{"compound": "B1-phase AlN with Li occupying 8.33% and Si occupying 16.7% of cation sites", "system": "no applied stress, one SQS realization with cell contents Al₃₆Si₈Li₄N₄₈", "method": "HSE06 on r2SCAN+rVV10 geometries", "remark": "this method missed its lab check", "theoretical band-gap energy (counting any defect levels) [eV]": 4.62}